[PBE+D3(BJ)] CuIn2 [I4/mmm]: N(E) within ~0.2 eV of E_F = 0.354 states/eV per atom, mean magnitude of the group velocity on the Fermi surface = 12.40 10⁵ m/s
[DFT-r2SCAN] ordered Zn0.25Cd0.75Te [P-43m, #215]: computed lowest direct bandgap = 1.284 eV
[DFT-PBEsol] perovskite-type NbRbO3 [Amm2, #38], +2% biaxial strain in the (001) plane, other dimensions held: strain energy E_s = 10.34 meV/atom, average in-plane stress (tensile positive) = 6.168 GPa
[optB88-vdW] VMoS2Se2 [P3m1] (remark: doubtful: the average over energy may be far from the value at the Fermi level itself, and can even change the other way): N(E) within ~0.2 eV of E_F = 0.317 states/eV per atom